Computed values

bare hexagonal La2O3(0001), ordered monolayer of the phosphonic acid C8H19O3P (R-PO(OH)2 → RPO3H* + H*, R = octyl, H* on a surface anion), 2.99 molecules per nm², 2 per cell by rev-vdW-DF2 (remark: this kind of calculation missed its lab check; such tilts were far too large; protons moved, so the layer isn't quite the equation's product; includes a rearrangement of the surface) → mean polar angle of the tail axes w.r.t. the surface normal 58 °
uncoated AlN(10-10) substrate, ordered monolayer of the carboxylic acid C12H24O2 (R-COOH → RCOO* + H*, R = undecyl, H* on a surface anion), areal density 4.32 nm⁻², 2-molecule supercell by rev-vdW-DF2 (remark: this kind of calculation missed its lab check; such tilts were far too large) → mean polar angle of the tail axes w.r.t. the surface normal 35 °
bare tetragonal SrTiO3(001), SrO-ended, ordered monolayer of the thiol C18H38S (R-SH → RS* + H*, R = octadecyl, H* on a surface anion), areal density 4.95 nm⁻², 3-molecule supercell by rev-vdW-DF2 (remark: this kind of calculation missed its lab check; such tilts were far too large; protons moved, so the layer isn't quite the equation's product) → mean polar angle of the tail axes w.r.t. the surface normal 30 °
pristine Cu(110), ordered monolayer of the phosphonic acid C18H39O3P (R-PO(OH)2 → RPO3H* + ½ H2, R = octadecyl), areal density 3.19 nm⁻², 2-molecule supercell by rev-vdW-DF2 (remark: this kind of calculation missed its lab check; such tilts were far too large) → mean polar angle of the tail axes w.r.t. the surface normal 55 °
bare RuAl(110), ordered monolayer of the alkyne C20H38 (R-C≡CH → RCC* + ½ H2, R = octadecyl), 5.32 molecules per nm², 2 per cell by rev-vdW-DF2 (remark: this kind of calculation missed its lab check; r2SCAN+rVV10's magnetism here may be an artefact; such tilts were far too large) → mean polar angle of the tail axes w.r.t. the surface normal 24.5 °
clean wurtzite ZnO(10-10), ordered monolayer of the phosphonic acid C11H26NO3P (R-PO(OH)2 → RPO3H* + H*, R = 11-aminoundecyl, H* on a surface anion), areal density 3.98 nm⁻², 2-molecule supercell by rev-vdW-DF2 (remark: this kind of calculation missed its lab check; such tilts were far too large; a proton has passed between the heads, so the equation gives their average form) → mean polar angle of the tail axes w.r.t. the surface normal 44.5 °
α-quartz SiO2(10-10) with 7.6 vicinal silanols per nm², ordered monolayer of the silanetriol C10H7F17O3Si (O-H* + R-Si(OH)3 → O-Si(OH)2R* + H2O, R = 1H,1H,2H,2H-perfluorodecyl), 2.55 molecules per nm², 2 per cell by rev-vdW-DF2 (remark: this kind of calculation missed its lab check; such tilts were far too large; the silanes aren't cross-linked) → mean polar angle of the tail axes w.r.t. the surface normal 43.5 °
pristine Ag(111), ordered monolayer of the phosphonic acid C6H7O3P (R-PO(OH)2 → RPO3* + H2, R = phenyl), areal density 4.63 nm⁻², 2-molecule supercell by rev-vdW-DF2 (remark: this kind of calculation missed its lab check; such tilts were far too large) → mean polar angle of the tail axes w.r.t. the surface normal 8.5 °
clean rutile TiO2(110) slab, ordered monolayer of the carboxylic acid C9H18O2 (R-COOH → RCOO* + H*, R = octyl, H* on a surface anion), areal density 5.23 nm⁻², 2-molecule supercell by rev-vdW-DF2 (remark: this kind of calculation missed its lab check; sensitive to the slab's thickness; such tilts were far too large; not every molecule is bonded to the surface; protons moved, so the layer isn't quite the equation's product) → mean polar angle of the tail axes w.r.t. the surface normal 28.5 °
bare Rh(111), ordered monolayer of the carboxylic acid C7H6O2 (R-COOH → RCOO* + ½ H2, R = phenyl), 4.6 molecules per nm², 2 per cell by rev-vdW-DF2 (remark: this kind of calculation missed its lab check; such tilts were far too large) → mean polar angle of the tail axes w.r.t. the surface normal 1 °
bare β-Ga2O3(010), ordered monolayer of the amine C12H27N (R-NH2 → RNH2*, R = dodecyl), areal density 4.37 nm⁻², 3-molecule supercell by rev-vdW-DF2 (remark: this kind of calculation missed its lab check; such tilts were far too large; includes a rearrangement of the surface) → mean polar angle of the tail axes w.r.t. the surface normal 37.7 °
pristine (001) facet of monoclinic-phase HfO2, ordered monolayer of the thiol C6HF5S (R-SH → RS* + H*, R = pentafluorophenyl, H* on a surface anion), areal density 3.79 nm⁻², 2-molecule supercell by rev-vdW-DF2 (remark: this kind of calculation missed its lab check; such tilts were far too large) → mean polar angle of the tail axes w.r.t. the surface normal 34 °
bare β-Mo2N(001), ordered monolayer of the amine C8H19N (R-NH2 → RNH2*, R = octyl), areal density 3.69 nm⁻², 2-molecule supercell by rev-vdW-DF2 (remark: this kind of calculation missed its lab check; r2SCAN+rVV10's magnetism here may be an artefact; such tilts were far too large) → mean polar angle of the tail axes w.r.t. the surface normal 53 °
pristine Al(111), ordered monolayer of the phosphonic acid C6H7O3P (R-PO(OH)2 → RPO3* + H2, R = phenyl), areal density 4.84 nm⁻², 2-molecule supercell by rev-vdW-DF2 (remark: this kind of calculation missed its lab check; such tilts were far too large; the molecules pull a cation off the surface, and may etch it) → mean polar angle of the tail axes w.r.t. the surface normal 14 °
uncoated RuO2(110) substrate, ordered monolayer of the thiol C8H18S (R-SH → RS* + H*, R = octyl, H* on a surface anion), areal density 3.4 nm⁻², 2-molecule supercell by rev-vdW-DF2 (remark: this kind of calculation missed its lab check; r2SCAN+rVV10's magnetism here may be an artefact; such tilts were far too large; without spin, though the layer may be magnetic) → mean polar angle of the tail axes w.r.t. the surface normal 53 °
bare CoSi2(111), ending in a Si-Co-Si trilayer, ordered monolayer of the thiol C12H26S (R-SH → RS* + ½ H2, R = dodecyl), areal density 4.1 nm⁻², 2-molecule supercell by rev-vdW-DF2 (remark: this kind of calculation missed its lab check; such tilts were far too large) → mean polar angle of the tail axes w.r.t. the surface normal 47 °
clean rutile SnO2(110) slab, ordered monolayer of the thiol C11H24S (R-SH → RS* + H*, R = undecyl, H* on a surface anion), areal density 3.11 nm⁻², 2-molecule supercell by rev-vdW-DF2 (remark: this kind of calculation missed its lab check; sensitive to the slab's thickness; such tilts were far too large) → mean polar angle of the tail axes w.r.t. the surface normal 58.5 °